Computed values

[r²SCAN] intermetallic Mg3RuIr2Sn3 (space group P-62m), 193Ir Mössbauer parameters: Ir isomer shift relative to Ir metal = -0.20 mm/s